{"formula": "Co2B", "sg": "I4/mcm", "case": "dilute C solute on B's site", "xc": "r2SCAN", "solution energy at the solubility limit [eV]": 1.59, "solute relaxation volume [Å³ per solute atom]": -0.8}
{"formula": "MgIr3Si7", "sg": "R-3c", "case": "(10-11) surface, ending in half a plane of IrSi over Si, Si, IrSi and Si", "xc": "r2SCAN", "E_vac − EF [eV]": 4.70}
{"formula": "BaSrAg2 (100)", "sg": "Amm2", "case": "terminated by a half layer of SrAg, with BaAg beneath", "xc": "r2SCAN", "surface energy σ [J m⁻²]": 0.63}
{"formula": "MgZnSe2", "sg": "I-42d", "case": "neutral Mg-site vacancy, Mg-rich", "xc": "r2SCAN+rVV10", "defect formation enthalpy ΔHf [eV]": 5.42}
{"formula": "Ba0.65Ca0.35MoO4", "sg": "I41/a", "case": "disordered solid solution", "xc": "r2SCAN", "mean nearest-neighbour Ba–O distance [Å]": 2.73, "mean nearest-neighbour Ca–O distance [Å]": 2.54}
{"formula": "zinc-blende InP", "sg": "F-43m", "case": "Se on P's site next to a vacancy of P", "xc": "HSE06", "remark": "the host may rearrange around Se_P–v_P(0)", "magnetic moment (q = 0) [Bohr magnetons]": 0}
{"formula": "CaNb(PO4)2 (11-1)", "sg": "C2/m", "case": "terminated by a half layer of CaO2, with O beneath", "xc": "r2SCAN", "sphere-integrated magnetisation of the outermost niobium atoms [Bohr magnetons]": 0.00}
{"formula": "cubic perovskite CsHgF3 (100)", "sg": "Pm-3m", "case": "HgF2-terminated, with CsF beneath, from the bulk band edges", "xc": "HSE06", "ionization energy [eV]": 6.88}
{"formula": "Ag3NSeO3", "sg": "R3c", "case": "O interstitial", "xc": "r2SCAN with HSE06 band edges", "remark": "further charges may be stable", "number of unpaired spins in charge state 0": 0.00, "number of unpaired spins in charge state -1": 1}
{"formula": "In3GaO6", "sg": "Ia-3", "case": "Mg on Ga's site", "xc": "r2SCAN with HSE06 band edges", "remark": "further charges may be stable", "luminescence band width at 300 K for capture of an electron by the defect with charge 0 [eV]": 0.52}
{"formula": "HgZn3Se4", "sg": "Pmn21", "case": "Hg_Zn–Zn_Hg double antisite, charge: 0", "xc": "r2SCAN+rVV10", "energy required to interchange two atoms on nearby lattice sites [eV]": 0.11}
{"formula": "Cs3HgBr5 (001)", "sg": "Pnma", "case": "Br-terminated, with Br and 2 Cs beneath, from the bulk band edges", "xc": "r2SCAN+rVV10", "ionization energy [eV]": 6.73}
{"formula": "Ba9Sn3N2 (10-11)", "sg": "P-3m1", "case": "terminated by a half layer of Ba6N2, with Ba beneath", "xc": "r2SCAN", "surface energy σ [J m⁻²]": 0.48}
{"formula": "NaNdO2", "sg": "I41/amd", "case": "(001) surface, ending in O over NaNd", "xc": "r2SCAN", "surface energy σ [J m⁻²]": 0.70}
{"formula": "CuAsO4", "sg": "C2/m", "case": "Mo on As's site", "xc": "r2SCAN+rVV10 with HSE06 band edges", "remark": "further charges may be stable", "number of unpaired spins in charge state +1": 0.00, "number of unpaired spins in charge state 0": 1}
{"formula": "Y4CrOS6 (110)", "sg": "Pmn21", "case": "terminated by a half layer of Cr, with 2 S beneath, from the bulk band edges", "xc": "r2SCAN", "ionization energy [eV]": 4.41}